DFT results

crystal  system  theory  remark  ¹¹⁵In quadrupole coupling C_Q (eQV_zz/h) [MHz]
glassy InGaZnO4  In atom (bonded to 5 O and 1 H; to 6 O without the defect; 1.98 Å from the defect) at an O vacancy holding one H (charge +1; as H on metal; the missing O was bonded to 3 In and 1 Ga; nearest metals In at 2.2 Å, Ga at 2.3 Å, In at 2.3 Å, In at 2.7 Å and Ga at 3.6 Å)  HSE06 on r2SCAN geometries  such values missed their lab check, which had only other elements; a learned potential made the glass  203